Calculated properties

hydrolytic Si–O scission aided by NH3(aq) in the Si(CH3)2(OH)-OSiH3 cluster representing a low-k SiCOH dielectric, 3 extra explicit H2O, [etchant] = 1 M, associative pathway
functional: ωB97M-V/C-PCM//B3LYP-D4
remark: this method missed its lab check; the change with temperature is unreliable
log₁₀(k_TST/s⁻¹) per bond (80 °C, [etchant] = 1 M): -1.6

Si-Si cleavage by HF2⁻(aq) in SiGe modeled as the Si(OH)3-Si(SiH3)(GeH3)2 cluster, 3 extra explicit H2O, [etchant] = 1 M, associative pathway
functional: PBE0-D3(BJ)/SMD//B3LYP-D4
remark: this method missed its lab check; the change with temperature is unreliable
log₁₀(k_TST/s⁻¹) per bond (80 °C, [etchant] = 1 M): 2.8